[harmonic transition-state theory on rev-vdW-DF2] the reaction IrF6* → IrF5* + F* on Ir(111) precovered with 5.8 CO per nm², 1.03 nm² cell (remark: this method missed its lab check on clean surfaces' barriers; may be too fast, as any rise to the separated fragments isn't counted): log10(kf/s⁻¹) at 200 °C = 11.6, log10(kf/s⁻¹) at 300 °C = 11.9, log10(kf/s⁻¹) at 400 °C = 12.0, decadic logarithm of the reactive sticking coefficient at 300 °C in the absence of blocking by the layer = 0.0